DFT results

When MgHgZn2Te4 in P-4m2 (-2.25% uniaxial strain along [100]) is calculated with PBE+D3, the average volume per atom is 31.9 Å^3/atom.